First-principles data

Q: What does ωB97M-V/SMD//B3LYP-D4 give for the second transition state in the aqueous cleavage of the Si-C bond of SiF3-CH=CH2 (a cluster model of a low-k film, as made or after a plasma) by HF2⁻ (3 further explicit waters, etchant at 1 mol/L, associative path; at this point: Si-F forms and H transfer)?
A: The Si-C Wiberg bond order (bond to the leaving group) is 0.71, the intrinsic atomic orbital charge on the central Si is 1.91 e, the intrinsic atomic orbital charge on the leaving C is -0.60 e and the Si-F Wiberg bond order (forming bond) is 0.20.

Q: What does ωB97M-V/SMD//B3LYP-D4 give for the second intermediate in the aqueous cleavage of the Si-C bond of SiF3-CH2Cl (a cluster model of a low-k film, as made or after a plasma) by water (3 further explicit waters, in pure water, associative path; at this point: adduct)?
A: The Si-C Wiberg bond order (bond to the leaving group) is 0.71, the intrinsic atomic orbital charge on the central Si is 1.92 e, the intrinsic atomic orbital charge on the leaving C is -0.70 e and the Si-O Wiberg bond order (new bond) is 0.67.